crystal, symmetry, theory, remark, calculated bandgap [eV]
CsLi2BS3, #62, DFT-HSE06, -, 4.2
Ba2GdCu5S6, #12, DFT-HSE06, -, 1.8
Cs3AmF8, #139, DFT-HSE06, -, 2.4
Sr2TbPaP4, #10, DFT-HSE06, 4f levels left out, 0.7
TiTa3V8, #156, DFT-r2SCAN, -, 0.0
Y2CuZn3Al4, #115, DFT-r2SCAN, -, 0.0
ordered Cs2.5Rb0.5Bi, #187, DFT-HSE06, -, 0.3
C14H18F4I2N2S2, #2, r2SCAN+rVV10, -, 3.3
Sr2PdSi, R3m, DFT-HSE06, -, 0.0
Sn4SbAsTe2, #10, DFT-HSE06, -, 0.0
HgZnS2, P-4m2, GW (G0W0 from r2SCAN), -, 1.6
Tl2TbDySe4, P2/m, DFT-HSE06, 4f levels left out, 1.7
Cd4TeSe3, R3m, GW (G0W0 from r2SCAN), -, 1.2
C4H6CuN6Na2O4, #13, DFT-HSE06, -, 3.1
CoGe3, #142, DFT-HSE06, -, 0.0
Ti3Rh3Ge2Si, #189, DFT-r2SCAN, -, 0.0
Zr2O, P-31m, DFT-HSE06, -, 0.0
Rb3TlZn2F8, #164, DFT-HSE06, -, 5.2
Ca2SiS4, Ama2, DFT-HSE06, -, 4.2
Cs2PdI3Br, #38, DFT-HSE06, -, 2.0
Sc4CoCu3, P4/mmm, DFT-r2SCAN, -, 0.0
Ba3NdInS6, #167, DFT-HSE06, 4f levels left out, 3.4
Ba3Ti2S7, #139, DFT-HSE06, -, 0.6
Rb2UPuSe4, #10, DFT-HSE06, -, 0.8